Calculated properties

r²SCAN run on NiCaF5 (No. 15) finished: net magnetization = 0.00 μB/atom